Computed values

Sr5Al6O14 (Cmc21); an optimally tuned hybrid (PBE-based); tuned share of exact exchange at short range: 31.6 %; spread of the Wannier function that it's tuned on: 1.12 Å²
Ga2SiTe (I-42d); an optimally tuned hybrid (PBE-based); tuned share of exact exchange at short range: 23.0 %; spread of the Wannier function that it's tuned on: 2.78 Å²
Cu2CdSiS4 (Pmn21); an optimally tuned hybrid (PBE-based); tuned share of exact exchange at short range: 26.2 %; spread of the Wannier function that it's tuned on: 3.53 Å²
ordered Hg0.5Zn0.5S (R3m); an optimally tuned hybrid (PBE-based); tuned share of exact exchange at short range: 25.0 %; spread of the Wannier function that it's tuned on: 2.31 Å²
ordered BeGe0.5Si0.5P2 (I-4); an optimally tuned hybrid (PBE-based); tuned share of exact exchange at short range: 23.1 %; spread of the Wannier function that it's tuned on: 2.82 Å²
Lu2WO6 (P2/c); an optimally tuned hybrid (PBE-based); tuned share of exact exchange at short range: 26.2 %; spread of the Wannier function that it's tuned on: 1.18 Å²
BaY2PdO5 (P4/mbm); an optimally tuned hybrid (PBE-based); tuned share of exact exchange at short range: 24.5 %; spread of the Wannier function that it's tuned on: 1.52 Å²
Ca3PbS4 (Pmmm); an optimally tuned hybrid (PBE-based); tuned share of exact exchange at short range: 29.1 %; spread of the Wannier function that it's tuned on: 3.75 Å²
alpha-sodium monouranate; an optimally tuned hybrid (PBE-based); tuned share of exact exchange at short range: 23.2 %; spread of the Wannier function that it's tuned on: 1.06 Å²
Cu2ZnSiSe2S2 (C2); an optimally tuned hybrid (PBE-based); tuned share of exact exchange at short range: 25.7 %; spread of the Wannier function that it's tuned on: 3.75 Å²
AgAuO2 (C2/m); an optimally tuned hybrid (PBE-based); tuned share of exact exchange at short range: 38.0 %; spread of the Wannier function that it's tuned on: 0.88 Å²
NaCdCl3 (Pnma); an optimally tuned hybrid (PBE-based); tuned share of exact exchange at short range: 48.3 %; spread of the Wannier function that it's tuned on: 1.37 Å²
Sr2Zn2As3 (C2/m); an optimally tuned hybrid (PBE-based); tuned share of exact exchange at short range: 24.7 %; spread of the Wannier function that it's tuned on: 3.69 Å²
Y3TaO7 (C2221); an optimally tuned hybrid (PBE-based); tuned share of exact exchange at short range: 27.2 %; spread of the Wannier function that it's tuned on: 1.22 Å²
Cu2MgSiSe2S2 (C2); an optimally tuned hybrid (PBE-based); tuned share of exact exchange at short range: 25.7 %; spread of the Wannier function that it's tuned on: 3.57 Å²
BeGeAs2 (I-42d); an optimally tuned hybrid (PBE-based); tuned share of exact exchange at short range: 25.6 %; spread of the Wannier function that it's tuned on: 2.98 Å²